Computed values

With PET-OMat-S (machine-learned potential), we obtain for NbMoSi4 (Cmmm) a lowest zone-center optical phonon frequency (negative if imaginary) of 178.2 cm⁻¹.
Calculations on 1T-SnSe2 (P-3m1) (+5.4% shear strain between [1-100] and [0001]) with DFT-LDA yield a lowest zone-center optical phonon frequency (negative if imaginary) of 126.2 cm⁻¹.
With GFN1-xTB (tight binding), we obtain for lonsdaleite germanium (-2.25% uniaxial strain along [11-20], other dimensions held) a lowest zone-center optical phonon frequency (negative if imaginary) of 46.24 cm⁻¹.
Calculations on magnesium oxide (Pm-3n) with DFT (PBEsol) yield a lowest zone-center optical phonon frequency (negative if imaginary) of 186.9 cm⁻¹, an orientationally averaged electronic relative permittivity εr,∞ of 2.622, a n_avg (long-wavelength limit, mean over directions) of 1.619 and a birefringence n∥ − n⊥ relative to the optic axis of 0.000. Experiment gives MgO (periclase, Fm-3m) a refractive index of 1.74 (visible light). Experiment gives MgO (phase not stated) an electronic permittivity of 2.95 (optical frequencies).
With DFT (PBEsol), we obtain for wurtzite aluminum antimonide (P6_3mc) a lowest zone-center optical phonon frequency (negative if imaginary) of 43.69 cm⁻¹.
Calculations on Zn5S4Se (R3m) with PET-OMat-S (machine-learned potential) yield a lowest zone-center optical phonon frequency (negative if imaginary) of 43.13 cm⁻¹.
Calculations on ordered ZnSe0.5Te0.5 (P3m1) (+1.5% shear strain between [11-20] and [1-100]) with Stillinger-Weber (force field) yield a lowest zone-center optical phonon frequency (negative if imaginary) of 75.93 cm⁻¹.
Calculations on a two-dimensional structure of zirconium disulfide with DFT (PBEsol) yield a lowest zone-center optical phonon frequency (negative if imaginary) of 88.87 cm⁻¹.
Calculations on AuGaBi2 (P4/mmm) with MACE-MPA-0 (machine-learned potential) yield a lowest zone-center optical phonon frequency (negative if imaginary) of 11.98 cm⁻¹.
With MACE-MPA-0 (machine-learned potential), we obtain for GeZrO3 (Amm2) a lowest zone-center optical phonon frequency (negative if imaginary) of -257.5 cm⁻¹.
With DFT (PBEsol), we obtain for YOCl (P4/nmm) a lowest zone-center optical phonon frequency (negative if imaginary) of 98.74 cm⁻¹, an orientationally averaged electronic relative permittivity εr,∞ of 4.421, a n_avg (long-wavelength limit, mean over directions) of 2.103 and a birefringence n∥ − n⊥ relative to the optic axis of -0.063.
With PET-OMAD-S (machine-learned potential), we obtain for Sr2TiSnO6 (P4/mmm) a lowest zone-center optical phonon frequency (negative if imaginary) of -195.0 cm⁻¹.
With PET-OMat-S (machine-learned potential), we obtain for GaIn2AsSb2 (P3m1) a lowest zone-center optical phonon frequency (negative if imaginary) of 31.93 cm⁻¹.
Calculations on As2O2BrI (P4mm) with PBE+D3(BJ) yield a lowest zone-center optical phonon frequency (negative if imaginary) of -149.4 cm⁻¹.
Calculations on cotunnite-type thorium disulfide with DFT (PBEsol) yield a lowest zone-center optical phonon frequency (negative if imaginary) of 47.65 cm⁻¹.
With DFT (PBE), we obtain for a two-dimensional structure of gallium(II) sulfide (on the lattice of GaSe) a lowest zone-center optical phonon frequency (negative if imaginary) of 69.26 cm⁻¹.
Calculations on Au3Ag3Sn2 (Pmm2) with PET-OMAD-S (machine-learned potential) yield a lowest zone-center optical phonon frequency (negative if imaginary) of 37.98 cm⁻¹.
With PET-OMat-S (machine-learned potential), we obtain for sodium orthovanadate (I-42m) a lowest zone-center optical phonon frequency (negative if imaginary) of 134.7 cm⁻¹.
Calculations on cadmium chloride (R-3m) with r2SCAN+D3(BJ) yield a lowest zone-center optical phonon frequency (negative if imaginary) of 136.8 cm⁻¹.
With MACE-MPA-0 (machine-learned potential), we obtain for Pt5IrGe2Si (Pm) a lowest zone-center optical phonon frequency (negative if imaginary) of 25.36 cm⁻¹.
Calculations on MgSnN2 (P3m1) with DFT (PBEsol) yield a lowest zone-center optical phonon frequency (negative if imaginary) of 126.0 cm⁻¹.
Calculations on WGe2SiO8 (Cmm2) with DFT (PBEsol) yield a lowest zone-center optical phonon frequency (negative if imaginary) of 167.1 cm⁻¹.
With DFT (PBEsol), we obtain for Ga3AlAs4 (Amm2) (+2.25% shear strain between [100] and [010]) a lowest zone-center optical phonon frequency (negative if imaginary) of 56.13 cm⁻¹.
Calculations on Sc2AlN3 (I4/mmm) (-2.4% biaxial strain in the (110) plane) with PET-OMat-S+D3(BJ) (machine-learned potential) yield a lowest zone-center optical phonon frequency (negative if imaginary) of -119.5 cm⁻¹.
With DFT-LDA, we obtain for a sheet of GaSe (+2% biaxial strain in its plane) a lowest zone-center optical phonon frequency (negative if imaginary) of 54.47 cm⁻¹.
With MACE-MPA-0 (machine-learned potential), we obtain for Al2InGaS6 (R3) a lowest zone-center optical phonon frequency (negative if imaginary) of 87.65 cm⁻¹.
Calculations on Zr2TiNbN4 (Pmmm) with MACE-MPA-0 (machine-learned potential) yield a lowest zone-center optical phonon frequency (negative if imaginary) of 52.55 cm⁻¹.
With r2SCAN meta-GGA, we obtain for GaAl2B3N6 (P3m1) (+4.5% shear strain between [11-20] and [1-100]) a lowest zone-center optical phonon frequency (negative if imaginary) of 107.6 cm⁻¹, an orientationally averaged electronic relative permittivity εr,∞ of 4.783 and a n_avg (long-wavelength limit, mean over directions) of 2.187.
Calculations on hexagonal La2O2S (P-3m1) (-1.2% biaxial strain in the (11-20) plane) with PET-OMat-S (machine-learned potential) yield a lowest zone-center optical phonon frequency (negative if imaginary) of 100.0 cm⁻¹.
With DFT-LDA, we obtain for MnFe (P4/mmm) (-3% biaxial strain in the (100) plane) (remark: doubtful) a lowest zone-center optical phonon frequency (negative if imaginary) of 162.8 cm⁻¹.
Calculations on BeZnSeTe (P3m1) with WC (remark: doubtful) yield a lowest zone-center optical phonon frequency (negative if imaginary) of 55.57 cm⁻¹.
Calculations on SiGe (P21/m) (+1% biaxial strain in the (001) plane) with DFT (PBEsol) yield a lowest zone-center optical phonon frequency (negative if imaginary) of 79.64 cm⁻¹.